{"compound": "MnSb4S7", "space_group": "#12", "method": "r²SCAN+rVV10", "G [GPa]": 20.1, "elastic modulus (E) [GPa]": 50.4, "negative ratio of transverse to axial strain": 0.25, "D_calc [g/cm3]": 4.49, "bulk modulus of elasticity [GPa]": 29.5, "Ranganathan–Ostoja-Starzewski anisotropy index": 2.1}
{"compound": "Sr3Cr2ZrO9", "space_group": "#5", "method": "r²SCAN+U", "G [GPa]": 107, "elastic modulus (E) [GPa]": 266, "negative ratio of transverse to axial strain": 0.25, "D_calc [g/cm3]": 5.51, "bulk modulus of elasticity [GPa]": 175, "Ranganathan–Ostoja-Starzewski anisotropy index": 0.02}
{"compound": "BiVO3F", "space_group": "#14", "method": "r²SCAN+U", "G [GPa]": 37.8, "elastic modulus (E) [GPa]": 94.7, "negative ratio of transverse to axial strain": 0.25, "D_calc [g/cm3]": 6.56, "bulk modulus of elasticity [GPa]": 58.7, "Ranganathan–Ostoja-Starzewski anisotropy index": 0.86}
{"compound": "Nb3ZnN", "space_group": "#63", "method": "DFT (r2SCAN)", "G [GPa]": 99.1, "elastic modulus (E) [GPa]": 257, "negative ratio of transverse to axial strain": 0.30, "D_calc [g/cm3]": 8.24, "bulk modulus of elasticity [GPa]": 212, "Ranganathan–Ostoja-Starzewski anisotropy index": 0.67}
{"compound": "MgGa2Al", "space_group": "Pnma", "method": "DFT (r2SCAN)", "G [GPa]": 26.4, "elastic modulus (E) [GPa]": 69.9, "negative ratio of transverse to axial strain": 0.32, "D_calc [g/cm3]": 4.39, "bulk modulus of elasticity [GPa]": 65.0, "Ranganathan–Ostoja-Starzewski anisotropy index": 0.67}
{"compound": "Y2NiRuGa4", "space_group": "#38", "method": "DFT (r2SCAN)", "G [GPa]": 36.4, "elastic modulus (E) [GPa]": 97.3, "negative ratio of transverse to axial strain": 0.34, "D_calc [g/cm3]": 7.20, "bulk modulus of elasticity [GPa]": 93.6, "Ranganathan–Ostoja-Starzewski anisotropy index": 2.1}
{"compound": "SrIn2Ga2", "space_group": "#139", "method": "DFT (r2SCAN)", "G [GPa]": 24.4, "elastic modulus (E) [GPa]": 62.9, "negative ratio of transverse to axial strain": 0.29, "D_calc [g/cm3]": 6.15, "bulk modulus of elasticity [GPa]": 49.4, "Ranganathan–Ostoja-Starzewski anisotropy index": 0.64}
{"compound": "Sr2Zn5Ga", "space_group": "#63", "method": "DFT (r2SCAN)", "G [GPa]": 25.0, "elastic modulus (E) [GPa]": 64.2, "negative ratio of transverse to axial strain": 0.28, "D_calc [g/cm3]": 5.51, "bulk modulus of elasticity [GPa]": 49.3, "Ranganathan–Ostoja-Starzewski anisotropy index": 0.14}
{"compound": "CoPdPt2", "space_group": "P4/mmm", "method": "DFT (r2SCAN)", "G [GPa]": 90.6, "elastic modulus (E) [GPa]": 240, "negative ratio of transverse to axial strain": 0.32, "D_calc [g/cm3]": 16.2, "bulk modulus of elasticity [GPa]": 226, "Ranganathan–Ostoja-Starzewski anisotropy index": 0.77}
{"compound": "SrGe2", "space_group": "#164", "method": "DFT (r2SCAN)", "G [GPa]": 33.2, "elastic modulus (E) [GPa]": 82.3, "negative ratio of transverse to axial strain": 0.24, "D_calc [g/cm3]": 5.08, "bulk modulus of elasticity [GPa]": 51.4, "Ranganathan–Ostoja-Starzewski anisotropy index": 1.1}
{"compound": "C8H14ClNO", "space_group": "P21", "method": "r²SCAN+rVV10", "G [GPa]": 4.9, "elastic modulus (E) [GPa]": 13.1, "negative ratio of transverse to axial strain": 0.34, "D_calc [g/cm3]": 1.30, "bulk modulus of elasticity [GPa]": 13.7, "Ranganathan–Ostoja-Starzewski anisotropy index": 1.0}
{"compound": "SrZnS2", "space_group": "Pnma", "method": "DFT (r2SCAN)", "G [GPa]": 24.3, "elastic modulus (E) [GPa]": 61.7, "negative ratio of transverse to axial strain": 0.27, "D_calc [g/cm3]": 3.80, "bulk modulus of elasticity [GPa]": 43.7, "Ranganathan–Ostoja-Starzewski anisotropy index": 0.40}
{"compound": "Sc4RuGa3", "space_group": "#123", "method": "DFT (r2SCAN)", "G [GPa]": 55.6, "elastic modulus (E) [GPa]": 140, "negative ratio of transverse to axial strain": 0.26, "D_calc [g/cm3]": 5.62, "bulk modulus of elasticity [GPa]": 97.0, "Ranganathan–Ostoja-Starzewski anisotropy index": 0.86}
{"compound": "Cd2ZnPuO6", "space_group": "#146", "method": "DFT (r2SCAN)", "G [GPa]": 38.5, "elastic modulus (E) [GPa]": 106, "negative ratio of transverse to axial strain": 0.37, "D_calc [g/cm3]": 8.26, "bulk modulus of elasticity [GPa]": 133, "Ranganathan–Ostoja-Starzewski anisotropy index": 0.27}
{"compound": "LiOsO3", "space_group": "R-3c", "method": "DFT (r2SCAN)", "G [GPa]": 101, "elastic modulus (E) [GPa]": 256, "negative ratio of transverse to axial strain": 0.27, "D_calc [g/cm3]": 8.25, "bulk modulus of elasticity [GPa]": 187, "Ranganathan–Ostoja-Starzewski anisotropy index": 1.2}
{"compound": "CaY5Mg4", "space_group": "#123", "method": "DFT (r2SCAN)", "G [GPa]": 24.1, "elastic modulus (E) [GPa]": 59.8, "negative ratio of transverse to axial strain": 0.24, "D_calc [g/cm3]": 3.25, "bulk modulus of elasticity [GPa]": 38.5, "Ranganathan–Ostoja-Starzewski anisotropy index": 1.9}
{"compound": "Ca2IrCu3", "space_group": "#166", "method": "DFT (r2SCAN)", "G [GPa]": 41.5, "elastic modulus (E) [GPa]": 109, "negative ratio of transverse to axial strain": 0.32, "D_calc [g/cm3]": 7.65, "bulk modulus of elasticity [GPa]": 99.2, "Ranganathan–Ostoja-Starzewski anisotropy index": 0.32}
{"compound": "InSnAsSe", "space_group": "P3m1", "method": "r²SCAN+rVV10", "G [GPa]": 18.3, "elastic modulus (E) [GPa]": 45.8, "negative ratio of transverse to axial strain": 0.25, "D_calc [g/cm3]": 5.52, "bulk modulus of elasticity [GPa]": 25.3, "Ranganathan–Ostoja-Starzewski anisotropy index": 2.5}
{"compound": "Sc4Ru5Sn", "space_group": "#123", "method": "DFT (r2SCAN)", "G [GPa]": 72.3, "elastic modulus (E) [GPa]": 189, "negative ratio of transverse to axial strain": 0.30, "D_calc [g/cm3]": 8.18, "bulk modulus of elasticity [GPa]": 161, "Ranganathan–Ostoja-Starzewski anisotropy index": 0.31}
{"compound": "Ca2MnIr4Ge3", "space_group": "#115", "method": "DFT (r2SCAN)", "G [GPa]": 50.8, "elastic modulus (E) [GPa]": 136, "negative ratio of transverse to axial strain": 0.34, "D_calc [g/cm3]": 10.4, "bulk modulus of elasticity [GPa]": 145, "Ranganathan–Ostoja-Starzewski anisotropy index": 0.15}
{"compound": "NbNiAs", "space_group": "#62", "method": "DFT (r2SCAN)", "G [GPa]": 78.9, "elastic modulus (E) [GPa]": 209, "negative ratio of transverse to axial strain": 0.33, "D_calc [g/cm3]": 8.87, "bulk modulus of elasticity [GPa]": 200, "Ranganathan–Ostoja-Starzewski anisotropy index": 0.14}
{"compound": "K2MgH4", "space_group": "I4/mmm", "method": "DFT (r2SCAN)", "G [GPa]": 18.8, "elastic modulus (E) [GPa]": 45.0, "negative ratio of transverse to axial strain": 0.19, "D_calc [g/cm3]": 1.63, "bulk modulus of elasticity [GPa]": 24.4, "Ranganathan–Ostoja-Starzewski anisotropy index": 0.36}
{"compound": "Mn3Fe2Si3", "space_group": "#193", "method": "DFT (r2SCAN)", "G [GPa]": 90.3, "elastic modulus (E) [GPa]": 228, "negative ratio of transverse to axial strain": 0.26, "D_calc [g/cm3]": 6.15, "bulk modulus of elasticity [GPa]": 161, "Ranganathan–Ostoja-Starzewski anisotropy index": 0.59}
{"compound": "half-Heusler TiIrSb", "space_group": "F-43m", "method": "DFT (r2SCAN)", "G [GPa]": 71.1, "elastic modulus (E) [GPa]": 188, "negative ratio of transverse to axial strain": 0.32, "D_calc [g/cm3]": 10.4, "bulk modulus of elasticity [GPa]": 172, "Ranganathan–Ostoja-Starzewski anisotropy index": 0.04}